Computed values

1. Fe₂GeO₄ in I4₁/a, (110) facet, Ge termination above Fe₂O₄, from the bulk band edges: r²SCAN+U ionization energy 4.39 eV